Computed values

When VWB4 (Immm) is calculated with r²SCAN (remark: without LO-TO splitting), the highest zone-center phonon is 884 cm⁻¹. When GeHf3C3Sn (Amm2) is calculated with SCAN, the density of states within about 0.2 eV of the Fermi level is 0.334 states/eV per atom. We ran PBEsol on Ba2PbGeO6 (P21) and found that its bulk modulus is 56 GPa. We ran PBEsol on Zr2TiSiO8 (C222) and found that its electron effective mass is 1.09 electron masses. When CrC (Fm-3m) is calculated with r²SCAN (remark: without LO-TO splitting), the highest zone-center phonon is 434 cm⁻¹. We ran revM11 on magnesium pyrovanadate (C2/m) and found that its calculated smallest direct gap is 9.806 eV. When Mg2TiZn6 (P6/mmm) is calculated with BEEF-vdW, the volume is 17 Å³ per atom. When Au3NbSeS2Te (Cm) is calculated with PET-OMat-S+D3(BJ) (machine-learned potential), the formation energy is -0.3 eV per atom. When MgCdO2 (R3m) (+1.2% biaxial strain in the (0001) plane) is calculated with B1WC, the calculated smallest direct gap is 1.991 eV. We ran PET-OMat-S (machine-learned potential) on V2Co3 (I4/mmm) and found that its lowest optical phonon at the zone centre (negative if imaginary) is 96.35 cm⁻¹. When CaSe2 (Cmcm) is calculated with r²SCAN, the volume is 27 Å³ per atom. We ran EAM (force field) on MgPt5 (Cmmm) (-0.75% uniaxial strain along [100]) and found that its lowest optical phonon at the zone centre (negative if imaginary) is 83.79 cm⁻¹.